[r²SCAN+rVV10] 180° (010) wall between ferroelectric domains of Pca21 orthorhombic HfO2, with the tetragonal pattern reversed and the polar layers in register, which is locally Pbca, strained across the polar axis by +3% along a and 0% along b (remark: not checked against measurements): wall energy = 5.2 mJ/m², barrier for the whole wall to move one step (with oxygen crossing the cation plane) = 235.5 mJ/m², change in polarization across the wall (with oxygen crossing the cation plane) = 142.9 μC/cm², expansion across the wall = -5 pm
[r²SCAN+rVV10] 180° (100) wall between ferroelectric domains of Pca21 orthorhombic ZrO2, tetragonal pattern unchanged across the wall, polar layers staggered by half a cell, nonpolar axes a and b strained by +1.5% and 0%, respectively (remark: not checked against measurements): wall energy = 331.6 mJ/m², change in polarization across the wall (with oxygen staying in its cation tetrahedron) = 101.4 μC/cm², expansion across the wall = 20 pm
[HSE06 on r²SCAN+rVV10 geometries] 180° domain wall on the (11-20) plane in wurtzite GaN, inversion domain boundary of armchair type, -4% equibiaxial strain ⊥ c (remark: not checked against measurements): wall energy = 454.7 mJ/m², barrier for the whole wall to move one step = 440.5 mJ/m²
[LDA on r²SCAN+rVV10 geometries] the 180° domain wall on (110) in polar orthorhombic (Pca21) Zr0.75Hf0.25O2, with the tetragonal pattern kept and the polar layers in register, cations ordered with one Hf in each 12-atom cell (remark: not checked against measurements; the cell's two walls differ): wall energy = 312.4 mJ/m², barrier for the whole wall to move one step (with oxygen staying in its cation tetrahedron) = 60.1 mJ/m²
[r²SCAN on r²SCAN+rVV10 geometries] the 180° domain wall on (010) in polar orthorhombic (Pca21) Hf0.821Y0.089Nb0.089O2, with the tetragonal pattern reversed and the polar layers in register, which is locally Pbca, one random arrangement of 168 sites (remark: not checked against measurements): wall energy = -26 mJ/m², mean barrier for the wall to move one step, held flat (with oxygen crossing the cation plane) = 277 mJ/m²
[LDA on r²SCAN+rVV10 geometries] the 180° domain wall on (21-30) in wurtzite Al0.750Y0.250N, an IDB* with a kink every 2½ cells, whose step moves those kinks, one random arrangement of 216 sites (remark: not checked against measurements; a lower form on the path isn't counted): wall energy = 218 mJ/m²
[PBEsol on r²SCAN+rVV10 geometries] (100) 180° domain wall in tetragonal Pb0.667Sr0.333TiO3, one randomly disordered 180-site structure (remark: not checked against measurements): wall energy = 65 mJ/m²
[GGA-PBEsol] 180° domain wall lying on (10-10) in R3c LiTaO3, the X wall (remark: not checked against measurements): wall energy = 77 mJ/m², barrier for the whole wall to move one step = 11.9 mJ/m², change in polarization across the wall = 117.2 μC/cm²